monoclinic Na₃AgU₂S₆ (sodium silver uranium sulfide) (space group #12) by DFT-r2SCAN → sizes of spin moments (with spin-orbit coupling, U) 1.79 μB, net spin moment (with spin-orbit coupling) 3.77 μB per formula unit
triclinic CsIn₂PuCl₆ (cesium indium plutonium chloride) (space group #1) by r2SCAN+rVV10 → sizes of spin moments (with spin-orbit coupling, Pu) 4.55 μB, net spin moment (with spin-orbit coupling) 4.86 μB per formula unit
orthorhombic FePt₅ intermetallic (space group #38) by DFT-r2SCAN → sizes of spin moments (with spin-orbit coupling, Fe) 3.46 μB, sizes of spin moments (with spin-orbit coupling, Pt) 0.31 μB, net spin moment (with spin-orbit coupling) 4.86 μB per formula unit
tetragonal Zr₂VPtN (zirconium vanadium platinum nitride) (space group #123) by DFT-r2SCAN → sizes of spin moments (with spin-orbit coupling, V) 1.44 μB
hexagonal V₄AuGaN₂ (vanadium gold gallium nitride) (space group #187) by DFT-r2SCAN → sizes of spin moments (with spin-orbit coupling, V) 0.69 μB, net spin moment (with spin-orbit coupling) 0.32 μB per formula unit
UAl2 (space group Fd-3m) by DFT-r2SCAN → sizes of spin moments (with spin-orbit coupling, U) 2.22 μB
half-Heusler MnPdTe by DFT-r2SCAN → sizes of spin moments (with spin-orbit coupling, Mn) 4.36 μB
BaPdPuSe3 (space group Cmcm) by r2SCAN+rVV10 → sizes of spin moments (with spin-orbit coupling, Pd) 0.27 μB, sizes of spin moments (with spin-orbit coupling, Pu) 4.25 μB